[mTASK] CaCu2O3 [Cmmm]: calculated E_g = 0.0 eV
[TASK] Al5AsSb4 [I-4]: calculated E_g = 2.1 eV
[HSE06+D3(BJ)] CuO2F [C2221], lattice fixed to that of AuO2F: calculated E_g = 1.4 eV
[DD-RSH-CAM] KHCl2 [P21/m], lattice fixed to that of TlHCl2: calculated E_g = 9.1 eV
[HSE] Li2SiSe3 [Cmc21]: calculated E_g = 3.3 eV
[GGA-PBEsol] La2Y2In2O [I4/mmm]: calculated E_g = 0.0 eV
[r²SCAN] Sc2Ni4AlSi3 [P-4m2], +2.25% shear deformation between [110] and [001]: calculated E_g = 0.0 eV
[r²SCAN] PbSnTeSe [Pmm2], -0.5% [100] uniaxial strain: calculated E_g = 0.2 eV
[OFR2] YB12 [Fm-3m]: calculated E_g = 0.0 eV [experimental value: band gap 0 eV (a metal, no gap)]
[r²SCAN] Rb2SeCl4Br2 [I4/mmm], lattice fixed to that of Rb2SCl4Br2: calculated E_g = 2.1 eV
[HSE] GeSe3 [P21/m], -0.8% biaxial strain parallel to (001) (remark: doubtful): calculated E_g = 0.4 eV [experimental value: GeSe3 (amorphous): optical gap 2.12 eV (film, evaporated, annealed at 250 C, Tauc plot)]
[DD-r2SCANH] CH4N2Se [P21212], at 2 GPa: calculated E_g = 4.5 eV
[HSE] Ca3Mg6Sb2PAs3 [P31m]: calculated E_g = 1.7 eV
[r2SCAN+rVV10] Ti5Fe4Ir [P4/mmm] (remark: doubtful): calculated E_g = 0.0 eV
[TASK] Mg2ZrPbO6 [R3], +2% biaxial strain parallel to (0001): calculated E_g = 3.4 eV
[r²SCAN] NaAuO2 (sodium aurate) [C2/m]: calculated E_g = 1.6 eV
[WC] W2MnPtNi2 [P4mm] (remark: not the ground state): calculated E_g = 0.0 eV
[HSE06+D3(BJ)] ZrSnSSe3 [Cm], biaxially strained by +1.6% in the (100) plane, cell otherwise fixed (remark: doubtful): calculated E_g = 0.3 eV
[BEEF-vdW] AuIn4 [I41/a]: calculated E_g = 0.0 eV
[HSE] HfAgSiAs [P4/nmm], lattice fixed to that of HfCuSiAs: calculated E_g = 0.0 eV
[HSE] CaRh2S6 [P-31m]: calculated E_g = 0.0 eV
[HSE] YAuSnS3 [Cmcm], +1.5% biaxial strain parallel to (001): calculated E_g = 1.5 eV
[HSE] Sr2RuAlO6 [Fm-3m], +2% biaxial strain in the (001) plane (remark: not the ground state): calculated E_g = 1.8 eV
[HSE] Ba3ZrTiRuO9 [Amm2], on the lattice of Sr3ZrTiRuO9: calculated E_g = 0.0 eV